| Compound | Symmetry | Method | Result |
|---|---|---|---|
| Ag₂IrLa₅ | Pbam, #55 | DFT-r2SCAN | average La Bader charge 1.11 e; average Ir Bader charge -2.32 e; average Ag Bader charge -1.61 e |
| Zn3In2Te6 | R3 | r2SCAN+rVV10 | average Zn Bader charge 0.58 e; average In Bader charge 0.82 e; average Te Bader charge -0.56 e |
| LiTi2CoIr2Al2 | P-4m2 | DFT-r2SCAN | average Li Bader charge 0.82 e; average Ti Bader charge 1.45 e; average Co Bader charge -0.53 e; average Ir Bader charge -3.37 e; average Al Bader charge 1.78 e |
| InSrLiO₃ | P2₁/m, #11 | DFT-r2SCAN | average Li Bader charge 0.86 e; average Sr Bader charge 1.60 e; average In Bader charge 1.85 e; average O Bader charge -1.44 e |
| Al₅PtCa | P4/mmm, #123 | DFT-r2SCAN | average Ca Bader charge 1.15 e; average Pt Bader charge -4.60 e; average Al Bader charge 0.69 e |
| Sc2HfNi | Cmcm | DFT-r2SCAN | average Sc Bader charge 1.30 e; average Hf Bader charge -0.32 e; average Ni Bader charge -2.28 e |
| AcAg5S4 | P-1 | DFT-r2SCAN | average Ag Bader charge 0.35 e; average Ac Bader charge 2.09 e; average S Bader charge -0.97 e |
| Ag₄SrBa₃ | Pm, #6 | DFT-r2SCAN | average Ba Bader charge 1.09 e; average Sr Bader charge 1.26 e; average Ag Bader charge -1.14 e |